Simulation summary

* m-zirconium oxide, Sn dopant on a Zr site, charge state 0, defect concentration 1×10²⁰ cm⁻³, T = 300 K, within the RTA: PBEsol (partly with r²SCAN force constants) + T-matrix and Boltzmann transport (remark: the same calculation in r2SCAN missed its lab check; the host's anharmonic force constants fit less well than usual) phonon frequency at 50% thermal conductivity accumulation 2.8 THz, cutoff phonon mean free path for 50% accumulation of κ_lat 25 nm
* one added water molecule (whole or as two hydroxyls) in amorphous In-Ga oxide (In:Ga = 1:5), at a site beside a void where it rests at charge 0 as two hydroxyls, with O bonded to Ga at 1.89 Å, In at 2.20 Å, Ga at 2.26 Å, and O bonded to Ga at 1.93 Å, Ga at 1.94 Å, Fermi level at the conduction band minimum, against water vapour: HSE06 (relaxed in HSE06) (remark: a learned potential made the glass; not checked against measurements, and a related check on crystals missed; without dispersion; one site in one model) charged-state formation energy (q = 0) -0.80 eV
* fluorine incorporated interstitially at the boundary between (101) twins in the C54 phase of TiSi2, 2.49 solutes/nm², a < b < c setting: DFT (r2SCAN) minimum F–Si separation 1.71 Å, minimum F–Ti separation 2.28 Å, expansion normal to the boundary relative to the clean boundary 0.25 Å
* SiCl3F_ads → SiCl2F_ads + Cl_ads on silicon-terminated Mo3Si(110): rev-vdW-DF2 (remark: this method missed its lab check; DFT didn't follow the whole path) E_a from the adsorbed reactant 0.21 eV, apparent activation energy relative to the gas-phase reactant -0.20 eV
* amorphous 4:1:1 indium-gallium-zinc oxide, Zn atom (bonded to 5 O; to 4 O without the defect; 3.11 Å from the defect) at interstitial H (charge -1; as H on metal; nearest metals In at 1.8 Å, In at 1.9 Å, Zn at 3.1 Å, In at 3.3 Å and Ga at 3.3 Å): LAK on r²SCAN geometries (remark: such values missed their lab check; a learned potential made the glass; usually not the lowest form at this charge) ⁶⁷Zn C_Q 34.5 MHz
* a-HfO2/a-InGa3Zn2O8 stack, In atom (bonded to 5 O at 2.04 to 2.27 Å; 2.3 Å from the defect's centre; 3.4 Å into the amorphous InGa3Zn2O8 from the interface) at an O vacancy (charge +2; 4.1 Å into the amorphous InGa3Zn2O8 from the interface) in a stack: r²SCAN ΔSCF on HSE06 geometries (remark: atoms' shifts narrowly missed their lab check; one small model of the interface; includes a wider rearrangement of the stack; atoms move off their sites) In 3d BE shift vs. the same atom without the defect 1.01 eV
* atomic F adsorbed on hydroxylated monoclinic HfO2(-111), with 2.3 terminal OH and 2.3 bridging OH per nm², surface concentration 0.76E14 cm-2: ωB97M-V//r²SCAN+rVV10 (remark: not checked against measurements) E_ads (negative for stable adsorption) -2.54 eV, adsorption energy E_ads, with ½ E(F2) as the adsorbate reference -1.72 eV
* surface reaction BF(ads) → B(ads) + F(ads) on Mo(321): RPBE//rev-vdW-DF2 E_a from the adsorbed reactant 0.69 eV
* gallium monoarsenide in F-43m, 90° Lomer dislocation, Burgers vector 1/2⟨110⟩, line along ⟨110⟩, glide plane (001), core structure: 5/7 ring, dipole array with cores 20 Å apart: dielectric-dependent r²SCAN hybrid on r²SCAN geometries (remark: the same calculation in HSE06 missed its lab check; the crystal between the cell's cores is strongly sheared) E_HOMO − E_VBM(bulk) over both dislocation cores, with bulk E_g = 1.37 eV 0.28 eV, lowest unoccupied level relative to the bulk VBM (over both cores, bulk band gap 1.37 eV) 0.69 eV
* Sr substituting for Al at the 180° domain wall on (10-10) in wurtzite AlN, zigzag inversion domain wall IDB*, defect charge -1, one defect in every 93 Å² of wall plane: r²SCAN+rVV10 minimum bond length at Sr in the minimum-energy configuration at the domain wall 2.29 Å, net atomic charge of Sr from Bader analysis, most stable site at the DW 1.38 e, smallest Sr bond length, lower-energy domain 2.29 Å, Q_B(Sr), lower-energy domain 1.38 e
* H-terminated Si0.75Ge0.25(001)-(2×1) apart from the reaction site, pseudomorphically strained to Si (−1.0%), reaction SiH2Cl2(g) → SiH2Cl* + Cl* (dissociative adsorption) at the two atoms of one dimer (bare Ge and bare Ge), 2.36 nm² surface cell: transition-state theory on rev-vdW-DF2//r²SCAN+rVV10 (remark: r2SCAN+rVV10 missed its lab check on barriers; one random arrangement of the alloy) common logarithm of the rate constant in s⁻¹ for the adsorbed reactant to cross the barrier at 800 °C 9.8, common logarithm of the rate constant in s⁻¹ for the adsorbed reactant to cross the barrier at 1000 °C 10.2
* amorphous 1:1:2 indium-gallium-zinc oxide, Zn atom (bonded to 4 O; 3.61 Å from the defect) at interstitial H (charge -1; as a hydroxyl; nearest metals Zn at 2.4 Å, Zn at 2.4 Å, Zn at 2.5 Å, Ga at 2.8 Å and In at 3.0 Å): DFT (r2SCAN) (remark: such values missed their lab check; a learned potential made the glass; it may ionize in a larger cell; metals trap two of the electrons, and in HSE06 such forms are almost never as stable as charge +1) ⁶⁷Zn C_Q 13.3 MHz, asymmetry parameter η of the electric field gradient tensor 0.72
* pseudomorphic Zr/W(100): DFT (PBEsol) (remark: the same calculation in r2SCAN+rVV10 missed its lab check on wetting) energy per atom to add ML 1, referenced to strain-free bulk metal (negative if wetting) -1.66 eV, energy per atom to add ML 2, referenced to strain-free bulk metal 0.17 eV, energy per atom to add ML 3, referenced to strain-free bulk metal 0.00 eV, change in surface free energy from the first ML at 0 K, with the metal chemical potential set to the bulk metal -2.68 J m⁻², binding energy per atom of the first monolayer relative to free atoms (positive = bound) 8.45 eV, energy per film atom to move the first monolayer from on top of the substrate to just below its top layer 2.30 eV
* gaseous PO(OMe)2⁺, singlet, cation of: dimethoxooxophosphorus: ωB97X-D3(BJ) Hirshfeld charge q(P) 0.79 e, Hirshfeld charge q of the O atom bonded only to the central P -0.24 e, Hirshfeld charge on each methoxy ligand 0.23 e
* reaction Ir(C2H4)2(acac)* → Ir(CH3C(O)CC(CH3)O)(C2H4)2* + H* on Ir(111), acac: acetylacetonate: rev-vdW-DF2 (remark: this method puts whole depositions too far uphill) reaction energy with each species adsorbed separately -0.45 eV
* polar orthorhombic (Pca21) Hf0.5Zr0.5O2 with Sc on 6.25% of the cation sites and W on 3.12% of the cation sites, stress-free, one quasi-random Zr15Hf14Sc2WO64 cell: DFT-LDA one third of the trace of the static dielectric tensor at fixed strain 23.4, ε_a at fixed strain (static, long axis) 20.6, clamped static relative permittivity along b 25.7, ε_33^S (static, polar axis c) 23.8
* electron ionization of gaseous RuF(CO) with neutral loss of RuF to leave CO⁺ and 2 free electrons: PBE0-D3(BJ)//ωB97X-D3(BJ) (remark: not checked against measurements) thermochemical threshold at 0 K 16.16 eV
* Ta(HBr)(NH2)Br2* → Ta(NH2)Br2* + HBr* on the N-terminated ε-TaN(10-11) surface: harmonic transition-state theory on optB88-vdW//rev-vdW-DF2 (remark: the same calculation in rev-vdW-DF2 missed its lab check on barriers; only an estimate, as no saddle converged) log10 of the backward rate constant in site⁻¹ s⁻¹ at 300 °C and unit coverages 7.7
* gaseous Ge(OH)4, name: tetrahydroxygermane: ωB97M-V//ωB97X-D3(BJ) O 2p contribution to the hole orbital after ionisation without geometry relaxation 99 %, r_rms (ionized orbital, vertical ionization) 1.9 Å
* titanium(III) nitride in Fm-3m, Zn dopant on a N site: DFT (r2SCAN) q_Bader(Zn) -1.00 e, local magnetic moment on Zn 0.0 Bohr magnetons, trace of the relaxation volume tensor 11.2 Å^3, d_min(Zn-Ti) 2.30 Å
* single Al atom on freestanding 1H-phase WS2 monolayer with two S vacancies on opposite faces at nearest sites: rev-vdW-DF2 on r²SCAN+rVV10 geometries (remark: not checked against measurements; assumes that the spin changes freely) energy barrier for passing through the monolayer from the landing site 3.13 eV
* heavily aluminum-doped 3C-SiC (F-43m, doping concentration 1.8×10²¹ cm⁻³, 3.7% Si-site substitution), periodic neutral impurities, r2SCAN lattice of the undoped host, spin-orbit coupling neglected: LAK on r²SCAN geometries (remark: not checked against measurements) VBM shift upon doping, with host-core alignment 0.135 eV, retained spectral weight at the valence band maximum (VBM) 87 %, aluminum character of the valence band edge 3.4 %, change in CBM energy due to doping, with the host atom cores as reference 0.081 eV, Bloch character retained by the conduction band edge 99 %, Al contribution to the conduction band minimum 1.8 %
* YPt2In in P63/mmc, r2SCAN-optimized geometry: LAK + Boltzmann transport with a constant mean free path (remark: the same calculation in r2SCAN missed its lab check; the mean Hall coefficient's sign depends on the scattering that is assumed) low-field ordinary Hall constant at 295 K for a field applied along the a direction (positive if hole-like) -2.06 ×10⁻¹⁰ m³/C, low-field ordinary Hall coeff. (295 K, B ∥ c, n-type negative) -0.603 ×10⁻¹⁰ m³/C, ordinary Hall coefficient R_0 in the weak-field limit at 295 K, averaged over directions (negative for electron-like carriers) -1.57 ×10⁻¹⁰ m³/C
* 3C-carborundum, Ir dopant on a Si site: hybrid DFT (HSE06) zero-phonon line (ZPL) for hole capture at q = 0 1.86 eV, Franck–Condon relaxation energy on hole trapping by the 0 charge state 0.29 eV, mean phonon energy ħω for hole capture at q = 0 87 meV, lower bound on the Huang–Rhys factor S for hole capture in charge state 0 3.3, classical hole capture barrier from the configuration coordinate diagram (initial charge 0) 2.16 eV, emission peak energy for radiative hole capture in charge state 0 1.57 eV
* amorphous In2O3, In atom (bonded to 5 O at 2.06 to 2.20 Å), defect-free, quenched sample 4: r²SCAN with semicore states (remark: such values missed their lab check, which had only other elements; a learned potential made the glass) ¹¹⁵In quadrupolar coupling constant C_Q -68 MHz
* SiO2 on Si(001) (model 2), regular Si-Si bond with added H (charge 0; spin moment 1 μB; 1.8 Å into the Si from the interface; nearest its centre are Si at 0.9 Å, Si at 2.3 Å and H at 2.6 Å) in a stack: PBEsol on HSE06 geometries (remark: atoms' shifts narrowly missed their lab check; one small model of the interface; atoms move off their sites; the passivant doesn't stay bonded at the defect; the named bond stays whole, and another breaks) initial-state contribution to the defect-induced Si 2p binding-energy shift of an atom 3.3 Å from the defect's center -0.01 eV, initial-state contribution to the defect-induced O 1s binding-energy shift of an atom 3.5 Å from the defect's center -0.39 eV, initial-state contribution to the defect-induced Si 2p binding-energy shift of an atom 3.6 Å from the defect's center -0.70 eV, initial-state contribution to the defect-induced Si 2p binding-energy shift of an atom 3.7 Å from the defect's center -0.03 eV, initial-state contribution to the defect-induced Si 2p binding-energy shift of an atom 4.0 Å from the defect's center -0.01 eV, initial-state contribution to the defect-induced Si 2p binding-energy shift of an atom 4.2 Å from the defect's center -0.18 eV
* tungsten silicide in I4/mmm, vacancy-mediated Pt diffusion, occupying the Si lattice site, associated with a missing Si atom: DFT (r2SCAN) (remark: not checked against measurements; may not be converged with the cell's size) impurity–vacancy binding energy (positive if attractive) -0.08 eV
* H3O⁺-mediated Si–N hydrolysis in the SiN_x cluster model Si(NH2)2(OH)-NHSiH3 in aqueous acid, no further explicit waters, etchant at 1 mol/L, an alternative to the lowest path found, associative path: r²SCAN-D4/SMD//B3LYP-D4 (remark: this method missed its lab check; with so few waters the separated reactants lie too high, so the etchant seems too reactive; ωB97M-V's Si-N barriers are far below those from measured etch rates) free energy of activation ΔG_act (25 °C, max. rise from reactants or any prior minimum) 123.8 kJ mol⁻¹
* Ce-substituted Pca2₁ ZrO2, 6.25% of cation sites, (001) film, -3% biaxial strain, one Zr30Ce2O64 SQS: DFT (r2SCAN) (remark: not checked against measurements) one third of the trace of the static dielectric tensor at fixed strain 24.7, static dielectric constant perpendicular to the film plane at constant strain 28.4, average high-frequency dielectric constant ε_∞ 5.18, ε_a at fixed strain (static, long axis) 20.9, clamped static relative permittivity along b 24.9, ε_33^S (static, polar axis c) 28.4
* HCN_ads on ruthenium (10-15): optB88-vdW//rev-vdW-DF2 (remark: the same calculation in rev-vdW-DF2 missed its lab check on binding energies) Gibbs adsorption energy within the harmonic approximation at 200 °C and 10 Pa -1.25 eV, Gibbs adsorption energy within the harmonic approximation at 300 °C and 10 Pa -0.99 eV, Gibbs adsorption energy within the harmonic approximation at 400 °C and 10 Pa -0.73 eV
* Si3N4 on polar Al0.25Ga0.75N surfaces, model's only N atom bonded to two Al, one Ga and one H in the Al0.25Ga0.75N in a stack: PBEsol on HSE06 geometries (remark: atoms' shifts narrowly missed their lab check; one small model of the interface) initial-state N 1s binding-energy shift (relative to the mean line inside the Al0.25Ga0.75N) 0.21 eV
* gas-phase addition of BH3 to WO2Cl2 to form WH(O)(BH2O)Cl2: transition-state theory with Eckart tunneling on PBE0-D3(BJ)//ωB97X-D3(BJ) (remark: not checked against measurements; in ωB97M-V at 300 °C it's limited by collisions, so only an upper bound; overstated, as the saddle lies below the reactants; may be far slower at low pressure) log10(k_∞/cm³ molecule⁻¹ s⁻¹) at 100 °C -9.2, log10(k_∞/cm³ molecule⁻¹ s⁻¹) at 200 °C -9.2, log10(k_∞/cm³ molecule⁻¹ s⁻¹) at 300 °C -9.1, log10(k_∞/cm³ molecule⁻¹ s⁻¹) at 400 °C -9.1